Simulation summary

Within DFT (PBEsol), TiAuGeSi [P4/nmm] (remark: doubtful) is found to have a n(589 nm) of 3.238.

Within DFT (r2SCAN), Ta4CoNi [Cmme] (1:1 superlattice) (remark: doubtful: two programs disagree under PBEsol) is found to have a n(589 nm) of 3.489, an imaginary refractive index (589 nm) of 3.611 and an imaginary refractive index (193 nm) of 2.557.